Simulation summary

When HfTaSi(100) (space group P4/nmm, #129) (7.6-Å-thick slab) is calculated with LDA, the density of states N(E) averaged over approximately E<sub>F</sub> ± 0.2 eV is 1.032 states/eV per atom.
When the (110) surface of YAgCu (space group I4mm) (12.5 Å film) is calculated with r2SCAN, the density of states N(E) averaged over approximately E<sub>F</sub> ± 0.2 eV is 0.548 states/eV per atom.